Simulation summary

| Compound | System | Functional | Remark | Result |
|---|---|---|---|---|
| a-Si3N4 with 4.3 NH2/nm² and 4.3 NH/nm² | reaction N-H* + HfCp(NMe2)3 → N-Hf(C5H5)(NMe2)2* + HNMe2 (HfCp(NMe2)3 = (cyclopentadienyl)tris(dimethylamido)hafnium) at a full inhibitor layer of butanal (bound by butanal → C4H8O*; 0.9 per nm²), 1.16 nm² supercell | r²SCAN+rVV10 | one patch of a glass that a learned potential made; the slab has a lower form | net Bader charge of the reacting H atom at the TS 0.48 e; net Bader charge of the reacting Hf atom at the TS 2.38 e |
| the gas-phase dissociative ionization e⁻ + Ni(CO)2 → Ni(CO)⁺ + CO + 2 e⁻ | - | ωB97M-V//ωB97X-D3(BJ) | not checked against measurements; unsure, as CCSD(T) disagrees | minimum energy thermochemically required for the reaction at 0 K 8.81 eV |
| GaAs (F-43m) at 6.25% Te occupancy of the As site (1.4×10²¹ Te atoms per cm³) | periodic dopants in the neutral charge state, lattice vectors of the r2SCAN-relaxed undoped host, spin-orbit effects omitted | HSE06 on r²SCAN geometries | this method missed its lab check | calculated ΔEg on doping (host-like band edges) 0.056 eV |
| bare Mo(110) | reaction [C4H10N]* + MoO2Cl2 → Cl* + [C4H10N]MoO2Cl* at a full inhibitor layer of butylamine (bound by BuNH2 → C4H10N* + ½ H2; 5.9 per nm²), 1.54 nm² cell, gas at 10 Pa | transition-state theory on optB88-vdW//r²SCAN+rVV10 | not checked against measurements; from a constrained structure, not a true saddle; the adsorbed precursor is ionized, so this holds only at about one per cell; the top may be a constrained point on the way into the layer; with estimated vibrations | log10 of the forward rate constant from the adsorbed state (s⁻¹) at 400 °C -8.4 |